DFT results

WAs (Pnma), +3% (001) biaxial strain by CHGNet 0.3.0 (machine-learned potential) → energy relative to the unstrained cell 10.83 meV/atom, mean in-plane stress, positive in tension 3.187 GPa
tin(IV) sulfide, freestanding sheet, under an in-plane biaxial strain of -2.4% by PET-OMAD-S (machine-learned potential) → energy relative to the unstrained cell 12.83 meV/atom, mean in-plane stress, positive in tension -2.364 N/m
Sr2AuAsO6 (C2/m), +1.5% biaxial strain in the (010) plane, other dimensions held by r2SCAN meta-GGA (remark: doubtful: two programs disagree under PBEsol) → energy relative to the unstrained cell 4.766 meV/atom
InIr₂Y (P6₃/mmc), +4.5% [11̄00] uniaxial strain by PET-MAD-S 1.6 (machine-learned potential) → energy relative to the unstrained cell 12.95 meV/atom, uniaxial stress, positive in tension 4.588 GPa
Ga₂Na₂SeTe₃ (Fmm2), +1.2% (010) biaxial strain by SevenNet-l3i5 (machine-learned potential) → energy relative to the unstrained cell 1.257 meV/atom, mean in-plane stress, positive in tension 0.580 GPa
alpha-V2O5 (Pmmn), +4.5% shear strain between [001] and [010] by CHGNet 0.3.0+D3(BJ) (machine-learned potential) → energy relative to the unstrained cell 2.149 meV/atom, shear stress 1.214 GPa
GeBi₂Te₄ (R3̄m), under uniaxial strain of -3.6% in the [112̄0] direction, other dimensions fixed by DFT-LDA → energy relative to the unstrained cell 12.17 meV/atom, uniaxial stress, positive in tension -3.603 GPa
GaIn₄Ti₅ (P4/mmm), -3% [110] uniaxial strain by PET-OMat-S (machine-learned potential) → energy relative to the unstrained cell 4.416 meV/atom, uniaxial stress, positive in tension -2.499 GPa
Cd4S2SeTe (P3m1), -3% uniaxial strain along [0001] by DFT-LDA → energy relative to the unstrained cell 4.729 meV/atom, uniaxial stress, positive in tension -1.764 GPa
BaPbSn2O6 (Amm2), +1% biaxial strain in the (001) plane by PET-OMat-S (machine-learned potential) → energy relative to the unstrained cell 1.972 meV/atom, mean in-plane stress, positive in tension 2.160 GPa
Zr₆Ag₇F₃₁ (R3̄), +1% [112̄0] uniaxial strain by DFT (PBEsol) → energy relative to the unstrained cell 0.303 meV/atom, uniaxial stress, positive in tension 0.782 GPa
Al4CO4 (Cmc21), +2% biaxial strain in the (001) plane, other dimensions held by LAK → energy relative to the unstrained cell 9.855 meV/atom, mean in-plane stress, positive in tension 6.399 GPa
VNa₂S₂F (C2/m), +2.25% shear deformation between [010] and [100] by HISS → energy relative to the unstrained cell 1.059 meV/atom, shear stress 0.916 GPa
rhombohedral tungsten disulphide, +4.5% shear deformation between [11̄00] and [112̄0] by PET-MAD-S 1.6+D3(BJ) (machine-learned potential) → energy relative to the unstrained cell 10.61 meV/atom, shear stress 4.277 GPa
Ga₄NAs₃ (Cm), +1.5% shear deformation between [010] and [100] by GFN1-xTB (tight binding) → energy relative to the unstrained cell 0.374 meV/atom, shear stress 0.384 GPa
In₃Ga₃P₂Sb₄ (Cm), +3% (001) biaxial strain, out-of-plane dimension fixed by r2SCAN meta-GGA → energy relative to the unstrained cell 19.48 meV/atom, mean in-plane stress, positive in tension 3.401 GPa